Simulation summary

crystal; space group; system; functional; result
Ga4SnSb2Te; Fmm2; -; r2SCAN; ΔE_f -0.2 eV atom⁻¹
monoclinic Y2PdGe; P2_1/m; -; MACE-MPA-0 (machine-learned potential); cell volume per atom 23 A^3/atom
Ta11Cr; Cmmm; -; mBEEF; electronic density of states near the Fermi level (within about 0.4 eV) 1.256 states/eV per atom
hexagonal TaNiGa; P-62m; +2% isotropic strain within the (0001) plane; r2SCAN; lattice strain perpendicular to the (0001) planes -2.444 %